Calculated properties

Q: What does MACE-MPA-0 (machine-learned potential) give for monoclinic PbGeSi10 (Cm)?
A: The isotropic shear modulus μ (Hill approximation) is 37.46 GPa, the VRH-averaged elastic modulus E is 96.24 GPa, the VRH Poisson's ratio is 0.285, the polycrystalline longitudinal elastic wave velocity v_l is 5.948 km/s, the isotropic aggregate V_S is 3.264 km/s and the θ_D from elastic constants is 386.2 K.

Q: What does HSE06@PBE give for rhombohedral LaYAl2O6 (R32) (+1.6% (0001) biaxial strain, out-of-plane dimension fixed)?
A: The calculated VBM–CBM gap is 6.73 eV.

Task: estimate the DFT-PBEsol result for Co4Ag (C2).
Answer: a 8.462 Å, b-axis lattice constant 4.382 Å, lattice parameter c 6.671 Å, theoretical density 9.694 g/cm3, mean NN distance 2.394 Å and lattice angle β of the conventional cell 107.9 deg

Q: What does PET-OMAD-S+D3(BJ) (machine-learned potential) give for monoclinic SnPtS4 (P2/m) ((001) biaxial strain, ε = -2%)?
A: The strain-induced change in total energy is 5.219 meV atom⁻¹ and the average in-plane stress (σ_xx + σ_yy)/2 (tensile > 0) is -2.317 GPa.

Q: What does PET-OMat-S (machine-learned potential) give for trigonal HfNb3Mo2C3 (P3m1)?
A: The enthalpy of formation is -0.42 eV/atom.

Q: What does DFT-PBEsol give for WRu4Ir (Amm2) (-3.6% uniaxial strain along [100])?
A: The mean atomic volume is 13.6 A^3/atom.

Task: estimate the DFT-PBE result for rhombohedral ordered AlP0.5As0.5 (R3m).
Answer: mean atomic volume 22.2 A^3/atom

Task: estimate the DFT-PBEsol result for cubic W3SiC4 (P-43m).
Answer: mean atomic volume 12.1 A^3/atom